Calculated properties

Ru(0001)-(2×2) with 0.25 ML of O in hcp sites, surface Ru atom (bonded to H and 9 Ru, and to C of the adsorbate; 1.2 Å below the adsorbate-free surface's top heavy atom) beside intact adsorbed CH3, adsorption density 0.99 nm⁻²
functional: r2SCAN on r2SCAN+rVV10 geometries
Bader atomic charge q(Ru) in the electronic ground state: 0.08 e
Bader charge on Ru in the core-hole state, including the charge of the hole: -0.21 e